{"formula": "amorphous Ga-Zn oxide (Ga:Zn = 1:5)", "case": "Zn atom (bonded to 4 O; 3.09 Å from the defect) at interstitial H (charge -1; as H on metal; nearest metals Zn at 1.6 Å, Zn at 1.7 Å, Zn at 3.1 Å, Zn at 3.5 Å and Ga at 3.5 Å)", "xc": "HSE06 on r²SCAN geometries", "remark": "such values missed their lab check; a learned potential made the glass; usually not the lowest form at this charge; includes a lasting rearrangement of the glass", "C_Q(⁶⁷Zn) [MHz]": -17.6}